wurtzite AlN with 4.17% Mg and 4.17% Hf on the cation sublattice, zero stress, one Al₄₄Mg₂Hf₂N₄₈ special quasirandom structure (SQS), single-domain | LDA (remark: not checked against measurements) | elastic constant C11 371 GPa | elastic constant C12 145 GPa | elastic constant C13 119 GPa | elastic constant C33 328 GPa | elastic constant C44 110 GPa
β-Mo₂N(001) surface reaction MoO(NH)Cl₃(ad) + H(ad) → MoO(NH)Cl₂(ad) + HCl(ad) (Mo/N termination) | optB88-vdW//rev-vdW-DF2 (remark: this method puts whole depositions too far uphill) | Δ_rE for separately adsorbed species 1.03 eV
the gas-phase dissociation SiFClBr2 → SiFBr2 + Cl | PBE0-D3(BJ)//ωB97X-D3(BJ) (remark: not checked against measurements) | bond dissociation energy at 0 K 4.56 eV
Rh_2/ML-WS₂ (ML = monolayer), without surface reaction | HSE06+D3(BJ)//r2SCAN+rVV10 (remark: the same calculation in r2SCAN+rVV10 missed its lab check) | energy of the heaped or upright form less the flat-lying form 1.39 eV
gaseous MnO2Cl⁻, quartet, anion of: chlorodioxomanganese | ωB97X-D3(BJ) (remark: a ground state's spin is unsure) | harmonic vibrational wavenumber (mode 1 of 6, in increasing order) 166 cm⁻¹ | harmonic vibrational wavenumber (mode 2 of 6, in increasing order) 173 cm⁻¹ | harmonic vibrational wavenumber (mode 3 of 6, in increasing order) 279 cm⁻¹ | harmonic vibrational wavenumber (mode 4 of 6, in increasing order) 401 cm⁻¹ | harmonic vibrational wavenumber (mode 5 of 6, in increasing order) 965 cm⁻¹ | harmonic vibrational wavenumber (mode 6 of 6, in increasing order) 980 cm⁻¹
4H-SiC, (Oᵢ–Cᵢ) defect complex, 4H polytype, charge +1, spin 1/2, about Cs symmetry, nucleus: Si with 4 C at 1.85 to 1.89 Å, 2.46 Å from the atom with the most spin, mean of 2 alike | DD-PBE0 on HSE06 geometries (remark: the isotropic part lacks core polarization) | A_iso(²⁹Si) -35.7 MHz | anisotropic ²⁹Si hyperfine constant b (A∥ = a + 2b) -4.07 MHz
IrO₂ in P4₂/mnm, tetragonal, F bound to the O vacancy, F adjacent to 3 Ir and 1 O | r²SCAN | shortest F-Ir interatomic distance 2.06 Å | shortest F-O interatomic distance 2.48 Å | F–vacancy distance (vacancy on the nearest ideal O site) 0.03 Å
AlN(0001), with NH2 on three in four of the top Al atoms and NH3 on the rest, reaction N-H* + MoO2Br2 → N-MoO2Br* + HBr, 1.00 nm² cell, gas at 10 Pa | transition-state theory on rev-vdW-DF2//r2SCAN+rVV10 (remark: this method missed its lab check on sticking probabilities; includes a surface proton's move; the adsorbed by-product has given its proton to another atom; the polar slab has an unscreened field) | log10(r_net / s⁻¹) per site at 150 °C, competing reactions neglected -0.9 | log10(r_net / s⁻¹) per site at 250 °C, competing reactions neglected -0.8 | log10(r_net / s⁻¹) per site at 350 °C, competing reactions neglected -0.8 | log10(r_net / s⁻¹) per site at 450 °C, competing reactions neglected -0.9